DFT results

| Compound | Symmetry | Case | Method | Remark | Result |
|---|---|---|---|---|---|
| Mo3Ru4Al | Cmmm | - | SevenNet-0 (machine-learned potential) | without LO-TO splitting | highest optical phonon frequency at Γ 296 cm-1 |
| tetragonal CuTiP2 | P4/nmm | - | HSE06 | - | calculated band gap 0.00 eV |
| monoclinic Ba2AgAuO4 | C2/m | - | r²SCAN+D4 | - | electron effective mass m* 0.71 m_0 |
| monoclinic ZrWSe2Te2 | P2/m | - | rev-vdW-DF2 | - | electronic DOS in a window of about ±0.2 eV centered on the Fermi energy 0.589 states/eV per atom |
| orthorhombic Ti3Ta2NbCu3Ru3 | Cmm2 | - | PBEsol | - | lowest zone-center optical phonon frequency (negative if imaginary) 66.64 cm-1 |
| Ba2CdBiAs | Cmc21 | - | PBEsol | - | volume 34.7 Å³/atom |
| monoclinic barium orthothiosilicate (Ba2SiS4) | P21/m | - | SevenNet-l3i5 (machine-learned potential) | - | lowest zone-center optical phonon frequency (negative if imaginary) 43.51 cm-1 |
| tetragonal Mo3Rh2Cu3 | P-4m2 | - | PET-OMat-S (machine-learned potential) | - | single-crystal elastic constant C44 93.05 GPa; isotropic Poisson ratio (VRH) 0.369; polycrystalline P-wave velocity 5.295 km/s; transverse acoustic velocity vT in polycrystalline form 2.415 km/s; elastic-constant Debye temperature TD 336.6 K |
| ScIn2N3 | Cmc21 | - | HSE06 | - | calculated minimum direct energy gap 1.902 eV |
| trigonal Sn2SiGe3 | P3m1 | - | optPBE-vdW | - | formation enthalpy 0.09 eV per atom |
| MgLaNi2P2 | P-3m1 | -1.5% biaxial strain in the (11-20) plane, other dimensions held | PBEsol+DMFT | - | largest paramagnetic-state d-shell local moment at long times 0.065 Bohr magnetons; largest instantaneous d-shell moment m_inst 0.945 Bohr magnetons; quasiparticle mass renormalisation 1.192 |
| trigonal TlSiS3 | P-31m | +0.5% biaxial strain in the (0001) plane | rVV10 | - | volume 23.6 Å³/atom |